crystal  space group  method  remark  enthalpy of mixing ΔH_mix from the I41/a end members ZrGeO₄ and TiGeO₄ [meV atom⁻¹]
ZrTiGe2O8  I-4  hybrid DFT (HSE06)  doubtful: it includes the strain energy of another functional's geometry  18.69